| formula | functional | lowest optical phonon at the zone centre (negative if imaginary) [cm⁻¹] |
|---|---|---|
| antiperovskite Co3CuN | DFT-PBEsol | 144.7 |